DFT (PBEsol) gives CaY2ZrO6 (space group R3) a formation enthalpy of -3.49 eV atom⁻¹.

HSE06 hybrid DFT predicts that Li2Cu2O3 (space group Immm) has a calculated bandgap energy of 3.38 eV.

DFT (PBE) predicts that TiFe3N (space group P4/mmm) has a cell volume per atom of 11.2 Å³ per atom.

r2SCAN+rVV10 gives Ac3SnS3 (space group R32) a cell volume per atom of 30.9 Å³ per atom.

r2SCAN meta-GGA gives caesium peroxide (space group Immm) a formation enthalpy of -1.14 eV atom⁻¹. Experiment gives it a formation enthalpy of -497.87 kJ/mol (298.15 K).

r2SCAN+D4 gives OH2I2 (space group Cm) a cell volume per atom of 26.3 Å³ per atom.

r2SCAN+rVV10 gives RbPaSe3 (space group R-3m) a mass density of 5.32 g/cm3, a decomposition energy ΔE_d (compound minus competing phases) of 43 meV per atom and an E_coh of 4.71 eV atom⁻¹.

DFT (PBE) gives Cs2TlI3 (space group Cmc21) a magnetic moment per atom of 0.00 μB/atom.

r2SCAN+rVV10 predicts that Mn2TiO6 (space group Pm) has a cell volume per atom of 9.9 Å³ per atom.

r2SCAN meta-GGA gives Li4Mn2Sb3 (space group Imm2) a cell volume per atom of 22.6 Å³ per atom.

r2SCAN+D4 gives H2SiO (space group P-1) a calculated smallest direct gap of 6.04 eV.

r2SCAN meta-GGA predicts that Tl2Be3S4 (space group Ibam) has a calculated bandgap energy of 1.56 eV.

r2SCAN meta-GGA gives Lu2OsIr3B4 (space group C2) a formation enthalpy of -0.72 eV atom⁻¹.

HSE06 hybrid DFT gives Tl2AgGaF6 (space group Fm-3m) a calculated smallest direct gap of 4.57 eV.

r2SCAN+rVV10 gives CsRbO (space group Pnma) a calculated smallest direct gap of 2.67 eV.

r2SCAN meta-GGA predicts that NaGeH3 (space group R3m) has a cell volume per atom of 15.0 Å³ per atom.